Calculations on IrNi7GeSi7 [Pm] with DFT-LDA (remark: doubtful: it includes the strain energy of another functional's geometry) yield an E_f of -0.6 eV atom⁻¹.